DFT results

At the HSE06@PBE level, a sheet of Sb3GaSeS3Te2 [Cm] (2 layers) (remark: doubtful) shows an ionisation energy of 5.86 eV.
At the GGA-PBEsol level, O replacing N (next to 4 Hf and 2 Zr) in HfZrN2 [No. 51] (1/16 substitution) shows a cell parameter a of 5.419 Å, a unit-cell parameter b of 3.143 Å, a lattice parameter c of 5.442 Å, an average bond length at the dopant site (6 nearest neighbors) of 2.306 Å and a relative change in mean atomic volume of 0.049 %.
According to GGA-PBE, CdHg3Zn4Se8 [No. 160] (remark: doubtful) has a stiffness matrix element C44 of 16.85 GPa, a νH of 0.334, a polycrystalline longitudinal sound velocity of 3.401 km/s, a S-wave velocity of the polycrystalline material of 1.697 km/s and a Debye temperature ΘD from the average sound velocity of 189.3 K.
According to PW91, the (010) facet of In2AlP3 [No. 44] (18.2 Å thick film) has an ionisation energy of 5.32 eV.
At the GGA-PBE level, the (11-20) surface of PbCdSSe [R3m] (4.0 Å film) (remark: doubtful: it includes the strain energy of another functional's geometry) shows a surface energy per unit area of 0.06 J m-2.
At the GGA-PBEsol level, N replacing O (next to 3 Sn) in HfSnO4 [No. 164] (1/16 substitution) shows a calculated largest energy gap near the Fermi level of 1.214 eV and a calculated energy gap between occupied and unoccupied states of 0.749 eV.
According to GGA-PBEsol, SnHfGeSiO8 [No. 6] has a S-wave velocity of the polycrystalline material of 4.112 km/s and a Debye temperature ΘD from the average sound velocity of 624.6 K.
At the GGA-PBE level, the (11-20) surface of CoNiSi4 [R-3m] (5.7 Å film) shows a DOS within ~0.2 eV of EF of 0.585 states/eV per atom.
According to PET-OMat-S (machine-learned potential), a neutral Ta vacancy in TaWC [P3m1] (27-atom cell, from the pure elements) has a formation energy of 3.67 eV.
According to GGA-PBE, the (010) facet of HfZrO4 (hafnium zirconate) [No. 7] (15.1 Å thick film) has a CBM depth below vacuum of 3.53 eV.
According to PBE+D3(BJ), V2W2S7Se [Pm] has an E_f of -0.92 eV atom⁻¹.
At the rVV10 level, a 2D form of TiPBr [No. 156] (layer count 3) shows a calculated band gap of 0.49 eV.
At the GGA-PBE level, Ta2WMoN4 [No. 187] shows a cell parameter a of 2.887 Å and a lattice parameter c of 11.69 Å.
According to DFT-LDA, TiRuNiAl [P4mm] (remark: doubtful: it includes the strain energy of another functional's geometry) has an E_f of -0.65 eV atom⁻¹.
At the GGA-PBEsol level, Sn2Si7C [P1] shows a cell parameter a of 3.790 Å, a unit-cell parameter b of 5.434 Å and a lattice parameter c of 10.20 Å.
As measured, HfSiO4 (phase not stated) has a density of 6.97 g/cm³. At the GGA-PBEsol level, HfSiO4 (hafnium orthosilicate) [No. 65] shows a cell parameter a of 6.364 Å, a unit-cell parameter b of 6.529 Å, a lattice parameter c of 2.957 Å, a density ρ of 7.314 g/cm^3, a mean nearest-neighbour distance of 1.855 Å and an avg. distance from Si to its 6 NNs of 1.847 Å.
At the GGA-PBEsol level, the (010) facet of PdAuSn8 [No. 21] (5.9 Å thick film) shows a workfunction of 4.24 eV.
When Pd4S (P-421c) is measured, a = 5.115, c = 5.59 Å (tetragonal, Pd4Se type). According to r²SCAN, Pd4S (tetrapalladium sulfide) [No. 114] has a cell parameter a of 5.150 Å and a lattice parameter c of 5.616 Å.
At the r²SCAN level, a 2D form of Hf2S2TeSe shows a CBM depth below vacuum of 4.80 eV.
At the PBE+D3(BJ) level, Sb2AsPO8 [No. 6] shows a bulk modulus of 38 GPa.
At the PBE+D3(BJ) level, a neutral Se monovacancy (3-fold site) in laitakarite (Bi4Se3) (in the selenium-rich limit, using a cell of 28 atoms) shows a formation energy of 2.01 eV.
At the GGA-PBE level, Hf3ZrV2Re6 [No. 156] shows a volume of 17.1 Å³ per atom.
At the r²SCAN+rVV10 level, the (010) facet of FeCoB2 [No. 38] (8.6 Å thick film) shows a net spin moment of 0.55 Bohr magnetons per atom.
According to WC, InGaAlP3 [No. 156] (remark: doubtful: it includes the strain energy of another functional's geometry) has an E_f of -0.38 eV atom⁻¹.